Computed values

InAlGa2P4 [Amm2] | DD-r2SCANH | theoretical Eg^dir 2.340 eV
Mg5Se2Te3 [I-4m2], -0.8% uniaxial strain along [001] | HSEsol | theoretical Eg^dir 2.946 eV
tetragonal K₂CsAsO₄ [I4̄2m], pressure: 2.5 GPa | HSE06 | theoretical Eg^dir 5.586 eV
tetragonal Al₂InNP₂ [I4̄m2], [001] axis strained uniaxially by -4.5% | PBEsol | theoretical Eg^dir 0.698 eV